Compound, Space group, Functional, G-modulus [GPa], Young's modulus E [GPa]
Ac2Ge2Te, R-3m, r²SCAN+rVV10, 24, 63
Li5Hf3Se8, R-3m, r²SCAN+rVV10, 34.5, 85